First-principles data

r²SCAN gives MoSiGe (P3₂12) (-1.5% biaxial strain in the (11-20) plane) a perpendicular strain ε⊥ along the (112̄0) normal of 0.803 %.
r²SCAN gives CoTa (Immm) a heat of formation of -0.09 eV/atom.